Within ωB97M-V without VV10//ωB97X-D3(BJ), gaseous TaCl4(acac) (name: (acetylacetonato)tetrachlorotantalum) (remark: not checked against measurements) is found to have a mean static electronic polarisability of 25.8 Å^3. Within scalar-relativistic ωB97M-V, an isolated Mg⁰–Rb⁰ atom pair (ΔE = E_pair − ΣE_atom, lowest electronic state identified) (remark: not checked against measurements) is found to have a V(r = 1.1 Å) of 67.85 eV, a V(r = 1.2 Å) of 48.70 eV, a V(r = 1.3 Å) of 34.97 eV, a V(r = 1.4 Å) of 25.22 eV, a V(r = 1.5 Å) of 18.38 eV and a V(r = 1.6 Å) of 13.62 eV. Within LAK on r²SCAN geometries, a Zn atom (bonded to 4 O at 1.86 to 2.07 Å) in amorphous indium gallium zinc oxide with an atomic ratio of In:Ga:Zn = 5:1:3 (melt-quench model no. 3, without defects) (remark: such values missed their lab check; a learned potential made the glass) is found to have a zinc-67 quadrupolar coupling C_Q of -25.8 MHz. nonpolar layered hexagonal AlN in which the layers are held flat, beryllium substitutes for 12.5% of the cations and 4.17% of the nitrogen sites are left empty to compensate (no applied stress, one SQS realization with cell contents Al42Be6N46) was studied in r²SCAN+rVV10 (remark: not checked against measurements), where its a lattice parameter equals 3.273 Å and its c-axis lattice constant equals 4.110 Å. Within r2SCAN, polar orthorhombic (Pca21) HfO2 with Sc on 12.5% of the cation sites and compensating vacancies on 3.12% of the O sites ((111) film at -2% biaxial strain, one quasi-random Hf28Sc4O62 cell) (remark: not checked against measurements) is found to have a mean static relative permittivity at constant strain of 21.7, a static dielectric constant perpendicular to the film plane at constant strain of 22.8, a one third of the trace of the optical dielectric tensor of 4.65, a κ along the long axis a (static, fixed strain) of 18.9, a static relative permittivity εr along the b axis at constant strain of 21.5 and a static relative permittivity εr along the polar c-axis at constant strain of 24.8. Within r²SCAN+rVV10, atomic Br adsorbed on bare CoSi2(111), ending in a Si-Co-Si trilayer (coverage 0.91 per nm²) is found to have a shortest interfacial Br-Co bond, adsorbate Br to substrate Co of 2.51 Å and a shortest interfacial Br-Si bond, adsorbate Br to substrate Si of 2.35 Å. A C atom (in C3H9OSi; bonded to 3 H and O) of the adsorbed product of the step O-H* + SiMe3(OMe) → O-SiMe2(OMe)* + CH4 on a-SiO2 (4.1 OH/nm²) (adsorption density 0.69 nm⁻²) was studied in r²SCAN on r²SCAN+rVV10 geometries (remark: one small patch, and a learned potential made the glass; the surface is metastable, as it has a lower form; the product may have lower forms), where its ground-state Bader charge of C equals 0.55 e, its final-state Bader charge of C, including the core-hole charge equals -0.58 e and its Bader electrons gained by the adsorbate upon core-hole creation (overestimates the charge transfer) equals 0.07. Within HSE06 on r²SCAN+rVV10 geometries, an unsupported 6-cation-layer Hf0.5Zr0.5O2 (001) slab cleaved from the tetragonal P42/nmc phase (indexed with a = 3.6 Å, b = 3.6 Å, c = 5.2 Å, alternating Hf/Zr layers, coverage of 2 H2O per 26 Å² surface cell on each side) (remark: this method missed its lab check; it may have no barrier to the lower form; sensitive to the arrangement of H; only metastable; the k-mesh can miss a band edge) is found to have an ionisation energy I from bulk Ev (mean of top and bottom faces) of 7.29 eV.